Simulation summary

Formula & Symmetry & Theory & Formation energy from the elements [eV/atom] \\
\hline
Tl$_2$Cu$_2$SiTe$_4$ & Ibam & r²SCAN+rVV10 & -0.17 \\
CaLaNiN$_2$ & Pnma & r2SCAN & -1.02 \\
RhSbSe & Pca21 & r2SCAN & -0.64 \\
BiGeTe$_3$ & P-31m & r²SCAN+rVV10 & -0.19 \\
Ca$_2$ScTaO$_6$ & P-1 & r2SCAN & -3.46 \\
NaPb2LaSnSe5 & Cm & r2SCAN & -1.15 \\
SnONH & R3m & HSE06+D3 & -0.73 \\
KLuO2 & R-3m & r2SCAN & -3.02 \\
CaSn$_4$Te$_5$ & Cmmm & r²SCAN+rVV10 & -0.57 \\
PdBi$_3$ & Pnma & r²SCAN+rVV10 & -0.12 \\
Cs$_8$Rb$_2$Hf$_5$O$_2$F$_{30}$ & P-1 & r²SCAN+rVV10 & -3.49 \\
CaCu2Al & R-3m & r2SCAN & -0.28 \\